Simulation summary

Crystal & Space group & Functional & Remark & Excess enthalpy over a mechanical mixture of Cmmm WTiO$_4$ and Cmmm NbTiO$_4$ [meV/atom] \\
\hline
Nb1 O8 Ti2 W1 & Immm & r²SCAN & doubtful: it includes the strain energy of another functional's geometry & -1.189 \\